| Formula | Case | Theory | Remark | Result |
|---|---|---|---|---|
| Y-doped monoclinic HfO₂ (P21/c) with Y on 6.25% of cation sites and charge-compensating vacancies on 1.56% of O sites | εxx = εyy = +3% referred to the polar phase's (111) plane, this phase's own lowest-energy orientation, one SQS realization, Hf₃₀Y₂O₆₃ | r2SCAN+rVV10 | not checked against measurements | total energy relative to the ferroelectric orthorhombic (Pca2_1) film -43.5 meV per formula unit |
| reaction Cu(P(CH3)3)(Cp)* → Cu(cyclo[CCHCHCHCH])(P(CH3)3)* + H* on Al/Cu-terminated θ-CuAl2(101) | - | optB88-vdW//rev-vdW-DF2 | this method puts whole depositions too far uphill; a bond is so stretched that an adsorbate may be little more than its pieces | energy of reaction with all species adsorbed separately -0.07 eV |
| Ni interstitial in amorphous SiBCN with an H content of 8% | charge state +2, EF at midgap, averaged over the lowest-energy site of each cell | r2SCAN+rVV10 on r2SCAN geometries | not checked against measurements; the glass is a bond-switching model; the guest binds to a flaw of the glass in some cells; an electronic state is unsure; the glass settled further in some cells | incorporation energy with respect to bulk Ni 1.05 eV; solution energy referenced to the isolated Ni atom -3.79 eV |
| thermal ALD of NiAl on Al-terminated NiAl(100) from Ni(iPr-amd)2, then AlH3(N(CH3)3) | doses: 10 Pa for 2 s then 100 Pa for 10 s, with 5 s purges, iPr-amd: N,N'-diisopropylacetamidinate | a mean-field microkinetic model on RPBE//rev-vdW-DF2 (worse than guessing on published processes) | this model missed its lab check; the model has no sink for the precursor's carbon, so any that stays limits growth; the cycles deposit an excess of the co-reactant's metal; the co-reactant alone keeps depositing its own metal | net Al GPC at 100 °C 830 atoms/nm²; net Ni GPC at 100 °C 0.00 atoms/nm²; net Al GPC at 200 °C 70000 atoms/nm²; net Ni GPC at 200 °C 0.00 atoms/nm²; net Al GPC at 300 °C 1e+06 atoms/nm²; net Ni GPC at 300 °C 0.00 atoms/nm² |